compound	space group	functional	net magnetic moment μ [μ_B/atom]	experimental value
MgZnO2	P3m1	r²SCAN	0.00	-
cubic SrNbO3	-	r²SCAN	0.00	-
wurtzite ZnO	P63mc	r²SCAN	0.00	ZnO (P63mc): saturation moment per atom 0.0045 μB (298 K, defect-induced magnetism, 480 nm thick film, maximum versus thickness; bulk is diamagnetic, SQUID magnetometry)
cesium germanium triiodide	R3m	r²SCAN	0.00	-
rubidium niobate	P4mm	r²SCAN	0.00	-
cubic cesium germanium tribromide	Pm-3m	r²SCAN	0.00	-
BeTe	F-43m	r²SCAN	0.00	-
SrLaNiFeO6	R3	r²SCAN	0.50	-